DFT results

According to r2SCAN, interstitial Al in Ni5Al3 (Cmmm) (with the a axis shorter than b) (remark: not checked against measurements; its lowest form is Al on Ni's site plus Ni interstitial; a lower path may exist) has a migration volume along a of 2.2 Å3, a Vineyard attempt frequency along a of 61 THz and a magnitude of the unstable-mode frequency at the saddle point along the a direction of 2.3 THz.